Compound; Symmetry; System; Functional; Remark; Result
GdPdSb; -; (10-10) film, about 8 Å thick, with Ni for the outermost Pd; GGA-PBEsol; -; "density of states within about 0.2 eV of the Fermi level 0.334 states/eV per atom; spin polarisation near the Fermi level 14.94 %; largest spin moment on one atom 6.963 μB"
polonium(IV) iodide (PoI4); C2/c, no. 15; antimony-for-polonium substitution (Sb_Po), 1 in 8; rVV10; -; "theoretical widest gap near the Fermi level 1.217 eV; theoretical gap between filled and empty levels 0.000 eV"
GaPbIO6(11-20) slab; P312, no. 149; 10.3 Å film; r²SCAN+rVV10; -; ionization potential 7.50 eV
AgNCO; P2_1/m, no. 11; selenium-for-oxygen substitution (Se_O), 1 in 8; HSE06+D3(BJ); -; "theoretical widest gap near the Fermi level 3.855 eV; theoretical gap between filled and empty levels 3.855 eV"
CaPd2SiP; I4mm, no. 107; -; PET-OMAD-S (machine-learned potential); -; lowest optical phonon at the zone centre (negative if imaginary) 100.7 cm⁻¹
PtPS(001) slab; P2_13, no. 198; 11.6 Å film; r²SCAN+D3(BJ); -; surface energy 0.58 J/m2
Co3Pt4Ni; I4/mmm, no. 139; neutral cobalt-site vacancy (V_Co) (next to 4 Ni and 8 Pt), 32-atom cell, from the pure elements; SOGGA; doubtful: it includes the strain energy of another functional's geometry; formation energy 1.63 eV
CsRbK2Pd2Te4; C2; -; HSE; -; hole mass (harmonic mean over directions) 0.515 m_e
thortveitite (Sc2Si2O7); C2/m; Zn substituting for Si, 1 in 8; r²SCAN; -; substitution energy 9.20 eV
ScSi2NbO8; I-4, no. 82; neutral interstitial fluorine (F_i), 48-atom cell; BEEF-vdW; -; "net spin moment of the cell 1 μB; largest spin moment on one atom 0.444 μB"
LiRhSe2; P-3m1, no. 164; -; MS2; -; theoretical band gap 0.97 eV
Ag2Cr2TiSe6(10-10) slab; P-31m, no. 162; 16.3 Å film; GGA-PBEsol; -; surface energy 0.57 J/m2